Simulation summary

Q: What does GGA-PBEsol give for Cd₂MgTe₃ in I4̄m2?
A: The lowest zone-centre optic mode frequency (negative when imaginary) is 34.83 1/cm.

Task: estimate the LDA result for Sn₂GeSi in Pmm2 (-1% isotropic strain within the (001) plane).
Answer: lowest zone-centre optic mode frequency (negative when imaginary) 46.76 1/cm

Task: estimate the SevenNet-0+D3(BJ) (machine-learned potential) result for SnHf₂SiO₈ in Cmm2.
Answer: lowest zone-centre optic mode frequency (negative when imaginary) 95.88 1/cm

Q: What does PET-OMat-S (machine-learned potential) give for RuCoPdSi6 in I4mm?
A: The lowest zone-centre optic mode frequency (negative when imaginary) is 94.02 1/cm.